DFT results

compound & symmetry & system & method & remark & result \\
\hline
MgPt$_2$AuO$_6$ & No. 65 & Au-197 Mossbauer data & r2SCAN & - & nuclear quadrupole splitting of Au 3.54 mm/s; main component V$_{zz}$ of the EFG tensor at Au 33.0 ×10²¹ V/m²; electric field gradient asymmetry η at the gold nucleus 0.26 \\
NbIrAuZn & P4mm & 193Ir Mössbauer spectrum & r2SCAN & - & nuclear quadrupole splitting of Ir 1.51 mm/s; main component V$_{zz}$ of the EFG tensor at Ir 9.78 ×10²¹ V/m²; electric field gradient asymmetry η at the iridium nucleus 0.00 \\
magnesium germanium diarsenide & No. 122 & - & r2SCAN & - & m* (hole polaron) 0.30 m_0 \\
Na$_2$BiF$_6$ & No. 136 & - & HSE06 & - & max. abs. magnetic moment per Bi atom (within atomic spheres) 0.15 μB; max. abs. magnetic moment per F atom (within atomic spheres) 0.12 μB \\
CoTi4S8 & C2/m & neutral Ti vacancy, site 4h at 0 0.26 0.5, Ti-rich & r2SCAN & - & unrelaxed defect formation energy 6.04 eV \\
amorphous SiO$_2$/largely crystalline HfO$_2$ with a layer of P-Nb oxide containing 75% P and 25% Nb & - & - & r2SCAN & a learned potential made the glass & gate threshold voltage shift -0.595 V \\
Fe2(C2O4)(HPO4)2·2H2O & P-1 & at 300 K & r²SCAN+U+rVV10 & - & median group velocity of heat-carrying phonons along the direction of highest thermal conductivity 2.3 km s⁻¹; median phonon scattering time for heat-carrying modes in the direction of best heat conduction 8.6 ps \\
Ba$_2$OTe & No. 129 & K$_{Ba}$ defect, site 2a at 0.75 0.25 0, in the growth that favours it most & r²SCAN+rVV10 with HSE06 band edges & further charges may be stable & formation energy (E$_F$ = E$_g$/2) 0.45 eV \\
tetragonal NbP(001)/L-Mg$_2$NF(001) & - & - & r²SCAN+rVV10 & this method failed a lab check: work of separation & ideal work of separation (W$_{sep}$) 0.61 J/m2 \\
Ca$_3$Mo$_2$Si$_3$O$_{12}$ & No. 230 & at 300 K & r²SCAN+U & - & cubic anharmonic force as a percentage of the harmonic force at classical thermal displacements 14; four-phonon percentage of the total scattering rate of heat-carrying phonons 5; tunnelling contribution as a percentage of thermal conductivity 16 \\
Eu$_4$Ir & No. 141 & - & r2SCAN & - & absolute value of eQV_zz/h at the iridium nucleus 324 MHz; highest Ir NQR frequency 162 MHz \\
CaLaPdPt & Amm2 & - & r2SCAN & - & main component V$_{zz}$ of the EFG tensor at Pt -17.7 ×10²¹ V/m²; electric field gradient asymmetry η at the platinum nucleus 0.44 \\